Compound & Symmetry & Case & Method & Remark & Result \\
\hline
CsHg2TlTe4 & I222 & - & DFT (r2SCAN) & doubtful & harmonic mean of the directional hole effective masses 0.777 m_0 \\
Ca3In3Sn2VO14 & P321 & - & DFT (r2SCAN) & - & harmonic mean of the directional hole effective masses 4.038 m_0 \\
Na2ScSbS4 & P2/m & - & DFT (PBEsol) & doubtful & harmonic mean of the directional hole effective masses 0.387 m_0 \\
C12H6N2O2S & P21/c & at 4 GPa & r2SCAN+D3(BJ) & - & harmonic mean of the directional hole effective masses 1.837 m_0 \\
HfGe2Si3N8 & Cc & - & LAK & doubtful & harmonic mean of the directional hole effective masses 1.912 m_0 \\
ZrPtS4 & P2/m & -1% uniaxial strain along [001] & rVV10 & - & harmonic mean of the directional hole effective masses 0.573 m_0; E_strain 0.545 meV/atom; uniaxial stress σ (positive in tension) -0.830 GPa \\
delafossite CuInO2 & R-3m & +1.12% shear strain between [0001] and [11-20] & DFT (PBEsol) & doubtful & harmonic mean of the directional hole effective masses 3.090 m_0 \\
lanthanum yttriate (LaYO3) & P-6m2 & +0.8% biaxial strain in the (0001) plane & DFT (r2SCAN) & - & harmonic mean of the directional hole effective masses 1.652 m_0; E_strain 1.530 meV/atom; average of the two in-plane principal stresses (tension taken as positive) 1.677 GPa \\
BaSrZr2O6 & Imm2 & +1% uniaxial strain along [100] & rSCAN & doubtful & harmonic mean of the directional hole effective masses 2.406 m_0 \\
B2Al3N4P & I-4m2 & - & DFT-LDA & doubtful & harmonic mean of the directional hole effective masses 0.491 m_0 \\
Cs2K2Mg4Sb3As & I4mm & - & DFT (r2SCAN) & - & harmonic mean of the directional hole effective masses 0.560 m_0; Voigt–Reuss–Hill shear modulus 11.96 GPa; E_Hill 29.82 GPa; C11 52.43 GPa; C12 7.84 GPa \\
Li2ThBi2 & P-3m1 & at 3 GPa & LDA (VWN) & - & harmonic mean of the directional hole effective masses 0.276 m_0 \\
Al6SbAs5 & R3 & - & DFT (r2SCAN) & - & harmonic mean of the directional hole effective masses 0.319 m_0; Voigt–Reuss–Hill shear modulus 41.43 GPa; E_Hill 104.2 GPa; C11 132.8 GPa; C12 47.97 GPa \\
Sr3ZnS4 & P4/mmm & - & mBEEF & - & harmonic mean of the directional hole effective masses 0.935 m_0 \\
MgPb3S3Se & R3m & - & AM05 & doubtful: the gap is so narrow that the bands may be inverted & harmonic mean of the directional hole effective masses 0.189 m_0 \\
MgTiGe2O7 & C2 & - & BEEF-vdW & - & harmonic mean of the directional hole effective masses 1.671 m_0 \\
Mg2Pb5S5Se2 & Cm & - & DFT (PBEsol) & - & harmonic mean of the directional hole effective masses 0.255 m_0 \\
Ba2CePuO6 & Fm-3m & - & HISS & - & harmonic mean of the directional hole effective masses 1.962 m_0; maximum spin magnetic moment on a single atom 3.529 Bohr magnetons \\
Y2C3N6 & C2/m & - & vdW-DF3-opt1 & doubtful & harmonic mean of the directional hole effective masses 1.495 m_0 \\
C12H6Te6 & C2/c & - & vdW-DF3-opt1 & - & harmonic mean of the directional hole effective masses 0.909 m_0 \\
NaAlO2 & P63/mmc & - & WC & doubtful & harmonic mean of the directional hole effective masses 1.052 m_0 \\
NaAg2AlF6 & Fm-3m & at 1.5 GPa & GLLB-SC & doubtful & harmonic mean of the directional hole effective masses 2.171 m_0 \\
Ba3Ti2O7 & Imm2 & -3% biaxial strain in the (010) plane, other dimensions held & DFT (r2SCAN) & doubtful & harmonic mean of the directional hole effective masses 0.754 m_0 \\
BaSrGa2H10 & Imm2 & - & DFT (PBEsol) & - & harmonic mean of the directional hole effective masses 0.533 m_0 \\